Compound  Symmetry  System  Method  Electron affinity [eV]  measured
rhombohedral Zn3Cd2S4Se  R3m, no. 160  (11-20) surface plane, 5.9 Å film  DFT-LDA  4.08  -
α-quartz SiO2  P3_221, no. 154  (0001) surface plane, 7.3 Å film  HSE06@PBE  4.17  SiO2 (phase not stated): electron affinity 0.9 eV
Bi4Sb2Te9  -  sheet  rev-vdW-DF2  4.49  -
hexagonal BaS  P6_3/mmc, no. 194  (11-20) surface plane, 4.4 Å film  HSE06@PBE  1.85  BaS (cubic, Fm-3m): electron affinity 0.84 eV (800 K)